Simulation summary

Within HSE06, Zn3Al2S5Se in R3 (biaxially strained by +3% in the (0001) plane, cell otherwise fixed) is found to have an onset of strong absorption (10 per μm) of 4.405 eV, a reflectance at 589 nm of 14.91 %, a refractive index at 589 nm of 2.258, an extinction coefficient at 589 nm of 0.000, a refractive index at 193 nm of 2.748 and an extinction coefficient at 193 nm of 1.565.
Pb3SnS4 in C2/m (C2/m order with 46% unlike pairs) was studied in HSE06, where its energy relative to the C2/m order with 42% unlike pairs equals 0.223 meV/atom.
Within rev-vdW-DF2, PtSSe in P3m1 (biaxially strained by +3% in the (0001) plane, cell otherwise fixed) is found to have a density of states within about 0.4 eV of the Fermi level of 0.245 states/eV per atom, an energy relative to the unstrained cell of 24.54 meV/atom and a mean in-plane stress, positive in tension of 6.513 GPa.
Within PET-OMat-S (machine-learned potential), CoNi5 in C2/m (ε_biax = +1% in the (001) plane) is found to have a volume of 10.9 Å³ per atom.
Nb6MoPd in Cmmm (6 GPa) was studied in PBEsol, where its volume equals 16.3 Å³ per atom.
Within r2SCAN, TiPd2Ag4 in C2/m (5 GPa) is found to have a longest distance from Ti to its first shell of neighbours of 2.917 Å and a change in volume of -3.548 %.
Within PBEsol, MnAu9Cu2 in P4/mmm is found to have a density of states within about 0.4 eV of the Fermi level of 0.370 states/eV per atom, a spin polarisation near the Fermi level of -26.59 % and a largest spin moment on one atom of 3.947 μB.
Within PET-OMat-S (machine-learned potential), Ni5Al2In in Cmmm is found to have a bulk modulus of 155 GPa.